Computed values

When a C-for-Al substitution (C_Al) in GaAl₃P₄ [P4̄3m, cubic] (chemically ordered alloy) is calculated with r²SCAN with HSE06 band edges (remark: this method missed its lab check), the highest stable charge is 1 e and the lowest stable charge is -1 e. We ran DD-RSH-CAM on a Si interstitial (Siᵢ) in MgZn₇Se₈ [F4̄3m, cubic] (chemically ordered alloy) (remark: a lower state may be missing; the guest may have taken a host atom's site; a further charge may be stable; this method missed its lab check) and found that its highest stable charge is 4 e. We ran HSE on a Si-for-La substitution (Si_La) in rhombohedral LaAlO₃ [R3̄c, rhombohedral] (remark: this method missed its lab check) and found that its highest stable charge is 1 e and its lowest stable charge is -1 e. When Ti on Ge's site in Ge4Se3S [P-1] (an ordered alloy, on the 2i site with 1 S + 2 Se neighbours at a mean 2.53 Å) is calculated with r²SCAN+rVV10 with HSE06 band edges (remark: this method missed its lab check), the highest stable charge is 1 e and the lowest stable charge is -1 e. When an Ag-for-Mg substitution (Ag_Mg) in MgAl₂O₄ spinel is calculated with DD-RSH-CAM (remark: a further charge may be stable; this method missed its lab check), the highest stable charge is 2 e and the lowest stable charge is -1 e. When a Rh-for-Zr substitution (Rh_Zr) in HfZrO₄ [P2₁, monoclinic] (chemically ordered alloy) is calculated with r²SCAN with HSE06 band edges (remark: a charge may not be stable; the carriers may be the host's own), the highest stable charge is 3 e. When Zn on In's site in InAl3P4 [P-43m] (an ordered alloy) is calculated with r²SCAN with HSE06 band edges (remark: this method missed its lab check), the highest stable charge is 0.00 e and the lowest stable charge is -1 e. When a Nb-for-In substitution (Nb_In) in InAlP₂ [P4̄m2, tetragonal] is calculated with DD-RSH-CAM (remark: a charge may not be stable), the highest stable charge is 2 e.